Calculated properties

With DFT (PBEsol), we obtain for LiTaO3 (lithium tantalate) (No. 65) a theoretical band gap of 2.3 eV. As measured, LiTaO3 (R3c) has a band gap of 4.7 eV.

Calculations on HfO2 (Pca21) (-1.5% uniaxial strain along [001]) with evGW0@r²SCAN yield a theoretical band gap of 6.4 eV. Experiment gives unstrained HfO2 (monoclinic, P21/c) a band gap of 5.7 eV.